First-principles data

Crystal & Space group & System & Method & Result \\
\hline
Mg2Cd3S4Se & R3m & (11-20) surface, 4.1 Å film & GGA-PBEsol & ionization potential (IP) 6.00 eV \\
SrCaZn2As3 & P-1, triclinic & neutral Zn-on-As antisite defect (Zn_{As}) (7-fold site), supercell of 28 atoms & HSE & calculated E_LUMO − E_HOMO 0.000 eV \\